Calculations on the B_{Al}-Hf_{Al} associate in AlN (charge state -1) with DFT (r2SCAN) (remark: such values missed their lab check, which had only other elements; the ground state's spin is unsure) yield an initial-state Al 2p binding-energy shift from the perfect crystal (one atom 4.5 Å from the defect's centre) of -1.04 eV and an initial-state Al 2p binding-energy shift from the perfect crystal (one atom 5.0 Å from the defect's centre) of -1.06 eV. With DFT (r2SCAN), we obtain for the Ga_{Al}-Zr_{Al} associate in α-Al2O3 [R-3c] (charge state -1) (remark: such values missed their lab check, which had only other elements) an initial-state Al 2p binding-energy shift from the perfect crystal (mean over 2 atoms 2.9 Å from the defect's centre) of -0.46 eV and an initial-state Al 2p binding-energy shift from the perfect crystal (mean over 3 atoms 3.1 Å from the defect's centre) of -0.65 eV.